Simulation summary

compound, symmetry, system, method, remark, e²qQ/h for ¹⁷O [MHz], site spin magnetisation (Voronoi-cell integration) [electrons]
monoclinic HfO2, P21/c, "interstitial Fe, charge +2, spin 2, about Ci symmetry, nucleus: O with 1 Fe at 1.98 Å and 3 Hf at 2.11 to 2.21 Å, 1.98 Å from the atom with the most spin, mean of 2 alike", r2SCAN on HSE06 geometries, -, -1.51, 0.091
InGaZnO4, P2/m, "complex formed by Ga-site Sn and an O interstitial, Ga and Zn ordered in rows, charge 0, spin 1/2, about C1 symmetry, nucleus: O with 1 Ga at 1.84 Å, 2 Zn at 2.14 to 2.15 Å and 1 In at 2.38 Å, with the most spin", r2SCAN on HSE06 geometries, this charge is never the stable one, -6.94, 0.490
HfSiO4, I41/amd, "Si on the Hf site, charge +1, spin 1/2, about C1 symmetry, nucleus: O with 1 Si at 1.63 Å and 2 Hf at 2.13 to 2.23 Å, 2.67 Å from the atom with the most spin", r2SCAN on HSE06 geometries, "a lower, rearranged state exists", -2.41, 0.047
α-quartz SiO2, P3221, "Ag on Si's site, charge 0, spin 1/2, about C2 symmetry, nucleus: O with 1 Si at 1.61 Å and 1 Ag at 1.89 Å, 2.83 Å from the atom with the most spin, mean of 2 alike", r2SCAN on HSE06 geometries, "HSE06, which gave the structure, may spread the hole too far", -7.76, -0.023